CaCdNi5Zn5 (P3m1, #156); DFT-PBEsol; lattice constant a: 4.922 Å; lattice constant c: 8.158 Å; density: 7.496 g/cm³; mean distance to the nearest neighbour: 2.512 Å